Simulation summary

tetragonal HfZr2N3 (I4/mmm) by PBEsol (remark: without LO-TO splitting) → highest-frequency Γ mode without LO–TO splitting 518 cm^-1
hexagonal HfWN2 (P-6m2) by PBEsol (remark: without LO-TO splitting) → highest-frequency Γ mode without LO–TO splitting 586 cm^-1